PET-OMAD-S (machine-learned potential) run on Ta2V3W in R-3m, no. 166, -2% biaxial strain parallel to (11-20) finished: elastic strain energy = 10.15 meV per atom, ⟨σ∥⟩ (tension positive) = -5.607 GPa
SevenNet-0 (machine-learned potential) run on Hf3ZrNi4Ga2Sb2 in C2, -2.4% uniaxial strain along [001] finished: elastic strain energy = 4.709 meV per atom, uniaxial stress (tension positive) = -3.499 GPa
PET-MAD-S 1.6 (machine-learned potential) run on Ag2ZnSiO4 in Pc, no. 7, +1.6% biaxial strain in (001), no Poisson relaxation finished: elastic strain energy = 4.090 meV per atom, ⟨σ∥⟩ (tension positive) = 3.128 GPa
PET-OMat-S (machine-learned potential) run on Pd7PbP2 in I4/mmm, no. 139, -1.2% biaxial strain parallel to (001) finished: elastic strain energy = 3.264 meV per atom, ⟨σ∥⟩ (tension positive) = -2.712 GPa